According to ωB97X-D3(BJ), gaseous RhCp(PH3) (name: (cyclopentadienyl)(phosphine)rhodium) (remark: a ground state's spin is unsure) has a ZPVE of 3.042 eV.